underdense amorphous InGaZnO4 of density 5.53 g/cm³, O atom (bonded to 1 In, 1 Ga and 1 Zn at 1.82 to 2.15 Å), defect-free, quenched sample 1 by LAK on r²SCAN geometries (remark: such values missed their lab check; a learned potential made the glass) => ¹⁷O C_Q 4.66 MHz